Computed values

When Ta substituting for Zr (site 1 of 4) in HfZr4MoN6 (P3m1) (1 in 16) is calculated with HSE, the ΔE<sub>sub</sub> is 0.9 eV. When zinc incorporated on the gallium sublattice in GaIn<sub>3</sub>P<sub>3</sub>As (Amm2) (1 of 4 replaced) is calculated with GGA-PBEsol, the ΔE<sub>sub</sub> is 0.8 eV. We ran PET-OMat-S (machine-learned potential) on vanadium incorporated on the tin sublattice in niggliite (SnPt) (1 of 16 replaced) and found that its ΔE<sub>sub</sub> is 1.6 eV. We ran HSE on oxygen incorporated on the sulfur sublattice (next to 2 Cu and 2 Ge) in Cu<sub>2</sub>GeS<sub>3</sub> (Imm2) (1 of 15 replaced) (remark: doubtful: it includes the strain energy of another functional's geometry) and found that its ΔE<sub>sub</sub> is -0.8 eV. When tantalum incorporated on the molybdenum sublattice in Mo<sub>2</sub>Sn<sub>2</sub>S<sub>7</sub>Te (Cm) (1 of 6 replaced) is calculated with PET-OMat-S (machine-learned potential), the ΔE<sub>sub</sub> is -1.0 eV. When phosphorus incorporated on the nitrogen sublattice (next to 3 Al and 1 Sc) in AlGaScN<sub>3</sub> (P6<sub>3</sub>mc) (1 of 18 replaced) is calculated with r²SCAN+D3(BJ), the ΔE<sub>sub</sub> is 1.8 eV. When Pt substituting for Fe in ZrFeCo4 (F-43m) (1 in 4) is calculated with r²SCAN, the ΔE<sub>sub</sub> is -1.2 eV. We ran r²SCAN+SOC on lithium incorporated on the zinc sublattice (site 1 of 4) in Zn<sub>6</sub>SeTe<sub>5</sub> (Pmm2) (1 of 12 replaced) (remark: doubtful: it includes the strain energy of another functional's geometry) and found that its ΔE<sub>sub</sub> is -0.2 eV. When Zr substituting for Bi (site 2 of 2) in a sheet of SnGeBi4Te8 (1 in 8) is calculated with PET-MAD-S 1.6+D3(BJ) (machine-learned potential), the ΔE<sub>sub</sub> is -1.9 eV. When molybdenum incorporated on the cobalt sublattice in NiCoSi (Pnma) (1 of 8 replaced) is calculated with DFT-LDA (remark: doubtful: it includes the strain energy of another functional's geometry), the ΔE<sub>sub</sub> is 1.3 eV. We ran r²SCAN+SOC on germanium incorporated on the tungsten sublattice in orthorhombic WP<sub>2</sub> (1 of 12 replaced) (remark: doubtful: it includes the strain energy of another functional's geometry) and found that its ΔE<sub>sub</sub> is 3.8 eV. We ran HSE on carbon incorporated on the nitrogen sublattice (site 2 of 5) in ordered Zr<sub>0.375</sub>Ti<sub>0.625</sub>N (F222) (1 of 16 replaced) and found that its ΔE<sub>sub</sub> is 1.4 eV.